Computed values

- 2H-WSe2, W vacancy defect neighboring a H interstitial defect, 2H stacking, cell parameters taken from experiment, defect charge +1: r²SCAN (remark: such values missed their lab check, which had only other elements; the ground state's spin is unsure) Se 3d XPS binding energy shift from the pristine host (initial-state approximation, one atom 0.6 Å away from the defect center) 0.78 eV, initial-state W 4f core-level binding-energy shift relative to the perfect crystal, averaged over 2 atoms 2.6 Å from the defect center 0.63 eV, Se 3d XPS binding energy shift from the pristine host (initial-state approximation, one atom 2.8 Å away from the defect center) 0.34 eV, initial-state Se 3d core-level binding-energy shift relative to the perfect crystal, averaged over 2 atoms 2.9 Å from the defect center -0.07 eV, Se 3d XPS binding energy shift from the pristine host (initial-state approximation, one atom 3.3 Å away from the defect center) 0.47 eV, initial-state Se 3d core-level binding-energy shift relative to the perfect crystal, averaged over 2 atoms 3.7 Å from the defect center 0.40 eV
- zinc-blende ZnSe (F-43m, #216), Zn vacancy defect neighboring a H interstitial defect, net charge -1 e: r²SCAN (remark: such values missed their lab check, which had only other elements) Se 3d XPS binding energy shift from the pristine host (initial-state approximation, one atom 2.1 Å away from the defect center) 0.44 eV, initial-state Se 3d core-level binding-energy shift relative to the perfect crystal, averaged over 3 atoms 2.5 Å from the defect center -1.01 eV, initial-state Zn 2p core-level binding-energy shift relative to the perfect crystal, averaged over 3 atoms 3.6 Å from the defect center -0.11 eV, initial-state Zn 2p core-level binding-energy shift relative to the perfect crystal, averaged over 5 atoms 4.0 Å from the defect center -0.48 eV, initial-state Zn 2p core-level binding-energy shift relative to the perfect crystal, averaged over 3 atoms 4.4 Å from the defect center -0.52 eV